compound, space group, system, method, remark, result, experiment
MgPb3Se2Te2, R3m, -, GFN1-xTB (tight binding), -, lowest optical-branch frequency at the BZ center (negative for an imaginary mode) 48.07 1/cm, -
Pt3Mo, I4/mmm, -, LDA, doubtful: it includes the strain energy of another functional's geometry, formation energy from the elements -0.30 eV/atom, -
Ta6CN5, P-6m2, -, vdW-DF-cx, doubtful: it includes the strain energy of another functional's geometry, formation energy from the elements -1.39 eV/atom, -
β-cristobalite-type GeO2, I-42d, (001)-plane biaxial strain: +1%, PBEsol+D3, -, calculated bandgap energy 3.58 eV, "unstrained GeO2 (rutile, P42/mnm): optical gap 5.35 eV (direct-allowed transition)"
Ga2CO, R-3m, on the lattice of Al2CO, HSE06, -, calculated min. direct gap 0.670 eV, -
Cu2AgFrSe2, C2/m, (010)-plane biaxial strain: +1%, r²SCAN, -, "lowest optical-branch frequency at the BZ center (negative for an imaginary mode) 40.51 1/cm; direction-averaged optical dielectric constant 4.707; n_avg (long-wavelength limit, mean over directions) 2.170", -
InZrLu2O, P4/mmm, -, AM05, -, average DOS within approximately ±0.2 eV of the Fermi level 0.645 states/eV per atom, -
PbY2CdO6, R3, -, HSE06, -, lowest optical-branch frequency at the BZ center (negative for an imaginary mode) 97.29 1/cm, -